{"compound": "Ba2OsInO6", "space_group": "Fm-3m", "method": "PBEsol", "remark": "not the ground state", "maximum site-projected spin moment [μB]": 1.485}